Simulation summary

α-cristobalite SiO$_{2}$(101) with a single-silanol density of 4.9 nm⁻², band of the Si-O stretch of OH bonded to Si (mixed with the bend of OH bonded to Si; motion of the slab's own bonds; 5 modes per cell) at the reacting site before the step O-H* + Ru(EtCp)(dmpd) → O-Ru(dmpd)* + EtCpH (dmpd = 2,4-dimethylpentadienyl), cell area 1.6 nm² by rev-vdW-DF2 -> ⟨d⟩ of the stretching bonds 1.644 Å
Ru(0001), with a quarter layer of O in hcp hollows (2×2), band of the symmetric Ti-O stretch of O bonded to three Ru and Ti (mixed with the Ru-O stretch of O bonded to three Ru and Ti; one mode per cell) at the reacting site after the step Ti(NMe2)4 → Ti(NMe2)3* + NMe2*, 1.0 nm² cell by rev-vdW-DF2 (remark: the product may have lower forms) -> ⟨d⟩ of the stretching bonds 1.996 Å
β-Si3N4(0001) with 6.0 NH2 and 6.0 NH per nm², band of the antisymmetric N-H stretch of hydrogen-bonded NH2 bonded to Ru and Si (one mode per cell) at the reacting site after the step Ru(chd)(CO)3 → Ru(chd)(CO)2* + CO (chd = 1,3-cyclohexadiene), 1.5 nm² cell by GGA-PBEsol (remark: the product may have lower forms) -> ⟨d⟩ of the stretching bonds 1.031 Å
hydroxylated α-Al$_{2}$O$_{3}$(0001) surface with 15.3 bridging OH groups per nm², band of the antisymmetric Si-C stretch of CH3 bonded to Si (mixed with the Al-O stretch of OH bonded to two Al; rock of CH3 bonded to Si; 2 modes per cell) at the reacting site after the step O-H* + SiMe3(NMe2) → O-SiMe3* + HNMe2, cell area 1.4 nm² by rev-vdW-DF2 (remark: the product may have lower forms) -> ⟨d⟩ of the stretching bonds 1.890 Å
H-passivated Si(100)-2×1 surface made up of H–Si–Si–H dimers, band of the C-C stretch of CH3 bonded to C (the lower in wavenumber of 2 such; 2 modes per cell) at the reacting site after the step Si-H* + Ir(acac)3 → Si-Ir(acac)2* + Hacac, cell area 1.2 nm² by rev-vdW-DF2 (remark: the product may have lower forms) -> ⟨d⟩ of the stretching bonds 1.505 Å
amorphous InGaZnO$_{4}$ with 6.9 OH/nm², band of the Si-H stretch of SiH3 bonded to O (the 2nd highest in wavenumber of 3 such; one mode per cell) at the reacting site before the step O-H* + O-SiH3* → (O)2SiH2* + H2 (earlier: SiH3(NiPr2) binds at O-H and loses NiPr2 as HNiPr2), cell area 1.2 nm² by GGA-PBEsol (remark: one small patch, and a learned potential made the glass) -> ⟨d⟩ of the stretching bonds 1.504 Å
bare Ir(111), band of the Ir-C stretch of CH3 bonded to Ir (one mode per cell) at the reacting site after the step GaMe3 → GaMe2* + Me*, 1.0 nm² cell by GGA-PBEsol (remark: the product may have lower forms) -> ⟨d⟩ of the stretching bonds 2.110 Å
amorphous HfO$_{2}$ with 6.7 OH/nm², band of the O-H stretch of hydrogen-bonded OH bonded to two Hf (one mode per cell) at the reacting site before the step O-H* + HfCl4 → O-HfCl3* + HCl, cell area 1.2 nm² by rev-vdW-DF2 (remark: one small patch, and a learned potential made the glass) -> ⟨d⟩ of the stretching bonds 0.993 Å